At the r²SCAN level, ScPd3Si2 (#12) shows a mean net atomic charge of Sc from Bader analysis of 1.67 e, a mean net atomic charge of Pd from Bader analysis of -0.82 e and a mean net atomic charge of Si from Bader analysis of 0.40 e.
According to r²SCAN, W2Co3Ni3 (#155) has an elastic shear modulus of 69.1 GPa, an E-modulus of 189 GPa, a Poisson's coefficient ν of 0.37, a density ρ of 12.8 g/cm³, a hydrostatic bulk modulus of 244 GPa and a universal anisotropy factor AU of 2.1.